initially clean HfN(100) after adsorption of 4.9 F atoms per nm² (0.81 nm^2 surface supercell) was studied in r2SCAN+rVV10 (remark: from a provisional projection; r2SCAN+rVV10's magnetism here may be an artefact), where its mean ICOHP per F-Hf bond, added F with 1 Hf neighbors equals -7.31 eV and its ⟨ICOBI⟩(F–Hf), added F, CN_Hf = 1 equals 0.85.